Computed values

the reaction CH3* → CH2* + H* on Si-terminated NbSi2(10-12) precovered with 7.8 CH3 per nm², 1.53 nm² cell
functional: harmonic transition-state theory on r2SCAN+rVV10//rev-vdW-DF2
remark: the same calculation in rev-vdW-DF2 missed its lab check on clean surfaces' barriers; the surface itself rearranges; an adsorbed state may be short-lived; the layer rearranges into a higher form than its reference, and a lower one may exist; may include a further rebuilding of the surface
log10 of the backward rate constant in s⁻¹ (300 °C, per site at unit coverages): 5.5

dangling bond on Si back-bonded to one Ge, one O and one Si near the interface between SiO2 and Si0.5Ge0.5(001) strained to the Si lattice, 0.7 Å into the Si0.5Ge0.5 from interface 2, total charge 0, reaction: Si• + HF → Si-F + H
functional: HSE06
remark: one path at one site in one model; the released atom ends up bonded, not free; an end point may not be fully relaxed; the path dips below its start; not checked against measurements
energy of the initial state relative to the neutral dangling bond alone and HF in the gas: 0.46 eV

rhodium silicide RhSi in Pnma, no. 62, He hopping between interstitial positions, along the migration path, He displaces a host Si atom and occupies its site
functional: r2SCAN+rVV10 on rescaled r2SCAN geometries
remark: not checked against measurements
migration barrier for diffusion along [010] (without zero-point energy): 0.97 eV
migration barrier for diffusion along [010] (with zero-point energy from r2SCAN): 0.92 eV

F diffusion along the coincidence interface of Cu(111) with N-terminated TiN(111), matched at 4:3 surface cells, rotated by 30°, TiN strained by -2.4% and -2.4%
functional: r²SCAN
remark: this method missed its lab check; an idealized interface; some host atoms leave their sites in the lowest form
segregation energy from its most stable site in bulk Cu (negative if bound): -0.87 eV

diffusion of the pair of substitutional P and a vacancy on Ni sites along the Σ5 (310)[001] symmetric tilt grain boundary in CsCl-type NiAl
functional: r²SCAN
remark: not checked against measurements; a lower path may exist
migration barrier (along [001]): 1.38 eV

IrCl(CO)3 on Al/Ir-terminated IrAl(110) in the presence of preadsorbed CH3CH(CH2)CH3 (2.0 × 10¹⁴ cm⁻²), lateral cell area: 1.02 nm²
functional: rev-vdW-DF2
remark: a bond is so stretched that an adsorbate may be little more than its pieces; an adsorbed state may be short-lived; it may split as it lands
shortest bond from adsorbate Ir to surface Al: 2.56 Å
shortest bond from adsorbate Ir to surface Ir: 2.81 Å
shortest bond from adsorbate C to surface Ir: 2.04 Å
shortest bond from adsorbate Cl to surface Al: 2.48 Å
shortest bond from adsorbate Cl to surface Ir: 2.51 Å
longest Ir-C bond length within the adsorbate: 2.02 Å

bare α-Al2O3(1-102), etch step CH2F2(g) → CH2F (on 1 Al and 1 O) + F (on 1 Al) (CH2F2 breaking its C-F bond), 1.22 nm² cell
functional: r2SCAN+rVV10
remark: charges from the smooth valence density
total Bader charge of the atoms that came from the gas (at the transition state): -0.17 e
total Bader charge of the atoms that came from the gas (with the products adsorbed): -0.30 e

single adatom of Au at a step of type A (square microfacet) on Os(0001)
functional: PBEsol
remark: the same calculation in r2SCAN+rVV10 missed its lab check on metal adatoms
adsorption energy at the step's foot, from the free atom (negative if bound): -4.558 eV